We ran RPBE//rev-vdW-DF2 on the reaction Hf(CH3O)(MeCp)2(NH)* → Hf(CH3O)(MeCp)2* + NH* on Hf/N-terminated HfN(100) (remark: this method puts whole depositions too far uphill) and found that its surface reaction energy ΔE, each adsorbate in its own cell is 0.86 eV.
We ran r2SCAN+rVV10//rev-vdW-DF2 on the reaction SiH2I2* → SiHI2* + H* on Ru/Si-terminated CsCl-type RuSi(110) precovered with 7.2 Cl per nm² (0.97 nm² cell) (remark: not checked against measurements; the layer rearranges into a higher form than its reference, and a lower one may exist; an adsorbed state may be short-lived) and found that its surface reaction energy ΔE, each adsorbate in its own cell is -0.01 eV.
When the reaction Sc-O + HF → Sc-F + H-O of one molecule with one Sc-O bond in amorphous Sc2O3 network (average of 3 typical bonds) is calculated with rev-vdW-DF2 on r2SCAN+rVV10 geometries (remark: the same calculation in r2SCAN+rVV10 missed its lab check on reaction energies; a learned potential made the glass; the search is unsure in glasses with a metal; many such bonds gave no path; at some sites the attacked bond doesn't fully break; at some sites it includes a lasting rearrangement of the glass), the Δ_rE relative to the infinitely separated molecule and glass, negative if exoergic is -0.09 eV.
We ran r2SCAN+rVV10 on the reaction La-O + CH3OH → La-OCH3 + H-O of one molecule with one La-O bond in amorphous LaAlO3 network (one site picked for a low TS, d(La–O) = 2.79 Å, CN(attacked La) = 6 O, CN(leaving O) = 4 La, ∠La–O–La = 87°, 127°, 130° to the bond) (remark: this method missed its lab check on reaction energies; a learned potential made the glass; other bonds change too; the search is unsure in glasses with a metal; the molecule falls apart with no barrier; the attacked bond doesn't fully break) and found that its Δ_rE relative to the infinitely separated molecule and glass, negative if exoergic is -1.08 eV.
When the etch step (*Ge)(*GeH)(*Si)SiH → the surface without it + SiH2(g) (SiH2 leaving, with its neighbour's H) on H-terminated Si0.5Ge0.5(100)-(2×1) with one H per dimer atom (at the Si that starts bonded to H at 1.49, Si at 2.36, Ge at 2.40 and Ge at 2.45 Å, whose 2.40 Å bond breaks, whose 2.36 Å bond breaks, whose 2.45 Å bond breaks, 1.22 nm² cell) is calculated with r2SCAN+rVV10 (remark: not checked against measurements; one random arrangement of the alloy), the reaction energy (to the separated products, at the best site found) is 5.94 eV.
We ran RPBE//r2SCAN+rVV10 on the etch step (*O)SiF3 + HF(g) + NH3(g) → *OH + NH3(g) + SiF4(g) (HF breaking the last Si-O back bond, with NH3 as the proton's relay; once the site has reacted with 2 HF) on hydroxylated α-quartz SiO2(10-10) with 7.6 vicinal silanols nm⁻² (1.31 nm² surface cell) (remark: not checked against measurements) and found that its E(separated products) − E(separated reactants) is -0.67 eV, its ΔE_r for the most favorable site identified (isolated reactants → isolated products) is -0.84 eV and its relative energy of the adsorbed product state (separated reactants = 0) is -0.82 eV.
When the reaction cyclo[CH(SiI2)CHCHCHCH]* → cyclo[CH(SiI)CHCHCHCH]* + I* on Mo/Si-terminated tetragonal MoSi2(110) is calculated with rev-vdW-DF2 (remark: not checked against measurements), the surface reaction energy ΔE, each adsorbate in its own cell is -0.24 eV.
When Al(CH3)2(Cp)* → Al(CH3)(Cp)* + CH3* on the Al/Ru-terminated RuAl(110) surface is calculated with r2SCAN+rVV10//rev-vdW-DF2 (remark: this method puts whole depositions too far uphill; an adsorbate's ring lies on the surface, and has nearly left its metal; the slab's lower magnetic state isn't used), the surface reaction energy ΔE, each adsorbate in its own cell is -0.02 eV.
We ran RPBE//rev-vdW-DF2 on the surface reaction CCO_ads → C2_ads + O_ads on Mo(321) with 18.9 × 10¹⁴ cm⁻² of preadsorbed O (surface cell area 1.11 nm²) (remark: not checked against measurements; the surface itself rearranges; the layer rearranges into a lower form than its reference; an adsorbed state may be short-lived; the layer rearranges into a higher form than its reference, and a lower one may exist; the layer has a lower arrangement that the search missed; may include a further rebuilding of the surface) and found that its surface reaction energy ΔE, each adsorbate in its own cell is 1.27 eV.
When the ligand transfer F* + BI3 → I* + BFI2, which hands I to a top Zn atom (originally bonded to 4 F and 1 O) on fluorinated wurtzite ZnO(10-10), with 11.9 F per nm² (1.34 nm² cell) is calculated with RPBE//r2SCAN+rVV10 (remark: not checked against measurements; the product has a lower form; the surface is metastable, as it has a lower form), the E_rxn, isolated reactants to isolated products is -0.08 eV and the desorption energy of the product molecule is -0.20 eV.
We ran rev-vdW-DF2 on the dissociation step N2(a) → 2 N(a) over Ir(211) with an adlayer of 9.1 NH per nm² (surface cell area 1.09 nm²) (remark: not checked against measurements; the layer rearranges into a higher form than its reference, and a lower one may exist) and found that its surface reaction energy ΔE, each adsorbate in its own cell is 1.56 eV.
When the reaction Zr-O + CH3OH → Zr-OCH3 + H-O of one molecule with one Zr-O bond in amorphous ZrO2 network (breaking one 2.02 Å bond, chosen for its low saddle-point energy, between an attacked Zr with 6 O ligands and a leaving O linking 3 Zr at 130° and 132° to the bond) is calculated with rev-vdW-DF2 on r2SCAN+rVV10 geometries (remark: the same calculation in r2SCAN+rVV10 missed its lab check on reaction energies; a learned potential made the glass; other bonds change too; the search is unsure in glasses with a metal; the attacked bond doesn't fully break), the Δ_rE relative to the infinitely separated molecule and glass, negative if exoergic is 0.51 eV.
We ran rev-vdW-DF2 on the reaction Rh(CH2CHCH2)* → Rh* + CH2CHCH2* on Al/Rh-terminated RhAl(110) precovered with 3.0 Cl per nm² (surface cell area 1.01 nm²) (remark: this method puts whole depositions too far uphill; the layer rearranges into a higher form than its reference, and a lower one may exist) and found that its surface reaction energy ΔE, each adsorbate in its own cell is 0.17 eV.
We ran RPBE//rev-vdW-DF2 on the reaction cyclo[CH(CH3)CH2CH2CH2CH2]* → cyclo[C(CH3)CH2CH2CH2CH2]* + H* on Sc/Si-terminated ScSi(010) (axes c < a < b) (remark: not checked against measurements) and found that its surface reaction energy ΔE, each adsorbate in its own cell is 0.39 eV.
When the ligand transfer F* + HCl → Cl* + HF, which hands Cl to the added Ga atom (originally bonded to 6 F) on GaF3(01-12) with one added GaF3 unit (2.01 nm² cell) is calculated with ωB97M-V//r2SCAN+rVV10 (remark: not checked against measurements; a surface atom is also pulled from its site; the product has a lower form), the E_rxn, isolated reactants to isolated products is 0.04 eV and the desorption energy of the product molecule is 1.32 eV.
We ran optB88-vdW//rev-vdW-DF2 on the surface reaction CHN(CH)CH2CHN_ads → CHN(CH)CHCHN_ads + H_ads on CoSi2(110), Co/Si termination (remark: not checked against measurements) and found that its surface reaction energy ΔE, each adsorbate in its own cell is 0.06 eV.
When PO* + * → O* + P* on Rh(100), with * a surface site is calculated with rev-vdW-DF2 (remark: not checked against measurements), the surface reaction energy ΔE, each adsorbate in its own cell is 0.01 eV.
We ran HSE06-D3(BJ)//r2SCAN+rVV10 on the reaction Si2H5* + H* → SiH2* + SiH4(g) (elimination from an adsorbed fragment; the group's SiH3 leaves with the other site's H, and its Si atom bonds to that site) at neighbouring atoms of two dimers in one row (Ge-Si2H5 and Ge-H) on otherwise H-covered Ge(001)-2×1 (2.56 nm² cell) (remark: not checked against measurements) and found that its reaction energy with products at infinite separation is 1.19 eV, its reaction energy to the adsorbed products, before desorption is 0.91 eV and its desorption energy E_des (gaseous product) is 0.28 eV.
When the reaction Si-C + HCl → Si-Cl + H-C of one molecule with one Si-C bond in amorphous SiOC (9 at.% C, no H, modeled as Si42C10O64) (one site selected for low TS energy, d(Si–C) = 1.88 Å, attacked Si with 2 O and 2 C neighbors, leaving C with 4 Si, ∠Si–C–Si = 87°, 109°, 139° from the attacked bond) is calculated with r2SCAN+rVV10 (remark: this method missed its lab check on reaction energies; the glass is a bond-switching model), the Δ_rE relative to the infinitely separated molecule and glass, negative if exoergic is 0.80 eV.
We ran rev-vdW-DF2 on r2SCAN+rVV10 geometries on the reaction Si-O + HF → Si-F + H-O of one molecule with one Si-O bond in amorphous La2Si2O7 network (single reaction site chosen for low E_product, 1.64 Å bond, first shell of attacked Si: 4 O, of leaving O: 1 Si and 2 La, θ at O = 96° and 108° relative to the bond) (remark: the same calculation in r2SCAN+rVV10 missed its lab check on reaction energies; a learned potential made the glass; other bonds change too; the search is unsure in glasses with a metal) and found that its Δ_rE relative to the infinitely separated molecule and glass, negative if exoergic is -1.18 eV.
We ran optB88-vdW//rev-vdW-DF2 on the elementary step Al(C2H5)I2* → Al(C2H5)I* + I* on the Al/Cu-terminated η2-CuAl(001) surface, with cell axes ordered b < c < a (remark: this method puts whole depositions too far uphill) and found that its surface reaction energy ΔE, each adsorbate in its own cell is 0.06 eV.
We ran r2SCAN+rVV10 on the reaction Te-O + H2O → Te-OH + H-O of one molecule with one Te-O bond in amorphous TeO2 network (one bond chosen as representative, 1.86 Å long, coordination 4 O at the attacked Te and 2 Te at the leaving O, angle at that O 156°) (remark: this method missed its lab check on reaction energies; a learned potential made the glass) and found that its Δ_rE relative to the infinitely separated molecule and glass, negative if exoergic is 0.18 eV.
When the reaction Ta(NH3)Cp2* → Ta(NH2)Cp2* + H* on N-terminated ε-TaN(10-11) is calculated with r2SCAN+rVV10//rev-vdW-DF2 (remark: this method puts whole depositions too far uphill), the surface reaction energy ΔE, each adsorbate in its own cell is -1.15 eV.
When the reaction Al(CH3)3* → Al(CH3)2* + CH3* on Al/Co-terminated CoAl(110) precovered with 3.3 PF3 per nm² (0.91 nm² cell) is calculated with rev-vdW-DF2 (remark: this method puts whole depositions too far uphill; it may split as it lands; an adsorbed state may be short-lived), the surface reaction energy ΔE, each adsorbate in its own cell is -1.04 eV.
We ran HSE06-D3(BJ)//r2SCAN+rVV10 on the reaction SiH2Cl* → SiHCl* + H* (decomposition of an adsorbed fragment; the group's H moves to a surface Si atom that is three or more bonds from its site, and its Si atom bonds to a surface C atom that is two bonds from its site) at the two atoms of one dimer (Si-SiH2Cl and Si-Cl) on otherwise clean Si(001)-2×1 with one C atom replacing the atom at the nearest equivalent top site not bonded to the site (2.36 nm² surface cell) (remark: not checked against measurements; its electronic state is in doubt; the reference surface relaxed to a lower form) and found that its net energy change on reaction, ΔE is -0.45 eV.
We ran ωB97M-V//r2SCAN+rVV10 on the ligand transfer F* + AlCl(CH3)2 → Cl* + AlF(CH3)2, which hands Cl to a top Mg atom (originally bonded to 5 F) on MgF2(110) slab (1.58 nm² surface cell) (remark: not checked against measurements; the ligand ends on another atom) and found that its E_rxn, isolated reactants to isolated products is 0.10 eV.
When the reaction Al-O + HCl → Al-Cl + H-O of one molecule with one Al-O bond in amorphous HfAl2O5 network (attack at Al 4-fold coordinated by O, leaving O 3-fold coordinated by Al at 120° and 131° to the reacting bond, one 1.8 Å bond chosen for low TS and product energies) is calculated with r2SCAN on r2SCAN+rVV10 geometries (remark: the same calculation in r2SCAN+rVV10 missed its lab check on reaction energies; a learned potential made the glass; other bonds change too; the search is unsure in glasses with a metal; the molecule falls apart with no barrier; includes a lasting rearrangement of the glass), the Δ_rE relative to the infinitely separated molecule and glass, negative if exoergic is -0.05 eV.
We ran PBE0-D3(BJ) on r2SCAN+rVV10 geometries on the reaction Ti-O + NH3 → Ti-NH2 + H-O of one molecule with one Ti-O bond in amorphous SrTiO3 (at one 1.98 Å bond picked for a low transition state and for a low product, with the attacked Ti bonded to 5 O, and the leaving O to 3 Ti and 1 Sr at angles of 96°, 107° and 156° to the bond) (remark: the same calculation in r2SCAN+rVV10 missed its lab check on reaction energies; a learned potential made the glass; other bonds change too; the search is unsure in glasses with a metal; the attacked bond doesn't fully break) and found that its Δ_rE relative to the infinitely separated molecule and glass, negative if exoergic is -0.23 eV.
When the reaction Se-Se + H2S → Se-SH + H-Se of one molecule with one Se-Se bond in amorphous GeSe2 network (at one 2.34 Å bond picked for a low transition state and for a low product, with the attacked Se bonded to 1 Se and 1 Ge, and the leaving Se to 1 Se and 1 Ge at an angle of 101° to the bond) is calculated with r2SCAN+rVV10 (remark: this method missed its lab check on reaction energies; a learned potential made the glass; counted from a lower form of the glass), the Δ_rE relative to the infinitely separated molecule and glass, negative if exoergic is -0.08 eV.
We ran rev-vdW-DF2 on r2SCAN+rVV10 geometries on the reaction Zn-O + H2 → Zn-H + H-O of one molecule with one Zn-O bond in amorphous Zn2SiO4 (at one 3.36 Å bond picked for a low transition state, with the attacked Zn bonded to 3 O, and the leaving O to 1 Si and 2 Zn at angles of 65°, 113° and 139° to the bond) (remark: the same calculation in r2SCAN+rVV10 missed its lab check on reaction energies; a learned potential made the glass; other bonds change too; the search is unsure in glasses with a metal; reducing the cations instead may be far more favourable; the attacked bond doesn't fully break; counted from a lower form of the glass) and found that its Δ_rE relative to the infinitely separated molecule and glass, negative if exoergic is -0.59 eV.
We ran optB88-vdW//rev-vdW-DF2 on the surface reaction NH3* + I* → NH2* + HI* on NiSi(010) (setting b < a < c) with a mixed Ni/Si surface termination (remark: not checked against measurements) and found that its surface reaction energy ΔE, each adsorbate in its own cell is 1.23 eV.
We ran optB88-vdW//rev-vdW-DF2 on the reaction TiF3* → TiF2* + F* on Si/Ti-terminated C54-TiSi2(131) (axes a < b < c) (remark: this method puts whole depositions too far uphill) and found that its surface reaction energy ΔE, each adsorbate in its own cell is -0.06 eV.